cubic diamond (C), substitutional K dopant
functional: DFT (r2SCAN)
nearest-neighbour distance dNN of K (neighbour: C), charge +1: 1.84 Å
off-centre displacement of the K atom at charge +1: 0.37 Å
nearest-neighbour distance dNN of K (neighbour: C), charge 0: 1.77 Å
off-centre displacement of the K atom at charge 0: 0.54 Å
nearest-neighbour distance dNN of K (neighbour: C), charge -1: 1.95 Å
off-centre displacement of the K atom at charge -1: 0.19 Å

amorphous Al2O3 with 7.2 OH per nm², carrying the product of MoCl5 → MoCl4* + Cl* (with one of the surface's O pulled off it and onto the Mo in the product's settled form, so that the unit has no bond to the surface), H2 adsorbed, 1.11 nm² surface unit cell
functional: r²SCAN+rVV10
remark: not checked against measurements; one patch of a glass that a learned potential made; the precursor's own reaction is doubtful; the slab has a lower form
adsorption energy for molecular (undissociated) adsorption, negative if favourable: -0.06 eV

interstitial H in the SiO2/Si(001) interface region, 7.1 Å deep in the Si from interface 1, bonds to 2 Si at charge +1 vs. 1 Si at charge -1
functional: hybrid DFT (HSE06)
remark: one site in one model; its depth differs with its charge; this method missed its lab check; includes rebonding
mass-weighted structural difference between the equilibrium geometries in charge states +1 and -1: 4.9 amu^½ Å

amorphous InGaZnO4 of low density (5.53 g/cm³), O atom (bonded to 3 In and 1 Ga; 2.93 Å from the defect) at interstitial H (charge +1; as a hydroxyl; nearest metals Ga at 2.3 Å, Ga at 2.3 Å, Zn at 2.5 Å, In at 2.9 Å and In at 3.0 Å)
functional: DFT (r2SCAN)
remark: such values missed their lab check; a learned potential made the glass; includes a lasting rearrangement of the glass
nuclear quadrupole coupling constant C_Q of ¹⁷O: 2.93 MHz
EFG asymmetry parameter η: 0.88

β-Si3N4, S incorporated on the N sublattice, N site surrounded by 3 Si atoms averaging 1.74 Å away, m_tot(q = -1) = 0 μB, m_tot(q = -2) = 1 μB, q = -1 not in its ground-state configuration
functional: DFT (r2SCAN)
remark: it has rearranged away from the named sites; one charge is never the lowest (negative U); such values missed their lab check
ΔE_rel at q = -1, initial geometry q = -2: 1.08 eV
Huang–Rhys S of the final charge state -1 after a vertical transition at the geometry of charge state -2: 34
effective phonon energy ħΩ in charge state -1, along the -1/-2 configuration coordinate: 27 meV
ΔE_rel at q = -2, initial geometry q = -1: 1.26 eV
Huang–Rhys S of the final charge state -2 after a vertical transition at the geometry of charge state -1: 38
effective phonon energy ħΩ in charge state -2, along the -1/-2 configuration coordinate: 29 meV

bare AlN(11-20), neutral In atom on Al's site, 1.07 nm² surface cell
functional: r²SCAN+rVV10
change in the cell's outward dipole (with In in the top atomic layer, from the slab with In in the fifth atomic layer): 0.09 e Å
change in the cell's outward dipole (with In in the second atomic layer, from the slab with In in the fifth atomic layer): -0.01 e Å
change in the cell's outward dipole (with In in the third atomic layer, from the slab with In in the fifth atomic layer): 0.03 e Å
change in the cell's outward dipole (with In in the fourth atomic layer, from the slab with In in the fifth atomic layer): 0.01 e Å

TaSi2 (P6222), Ag diffusing by the vacancy mechanism, on the Si sublattice, in a pair with one Si vacancy
functional: DFT (r2SCAN)
remark: not checked against measurements
impurity–vacancy binding energy (positive if attractive): 0.09 eV

P4mm KNbO3(001) slab between two RuO2-terminated SrRuO3(001) electrodes held at the same potential, thickness 17 cation planes, terminated by KO, SrRuO3 in the cubic perovskite structure strained to match the ferroelectric, abrupt junctions, single-domain state
functional: PBEsol on r²SCAN+rVV10 geometries
remark: the same calculation in HSE06 missed its lab check; sensitive to spin; a band edge may be pinned at the Fermi level
EC − EF at the interface that the polarisation points away from: 0.89 eV
n-type SBH (polarization into the interface): 0.06 eV
hole Schottky barrier height with polarization pointing away from the interface: 0.66 eV
p-type Schottky barrier with polarisation pointing towards the interface: 1.48 eV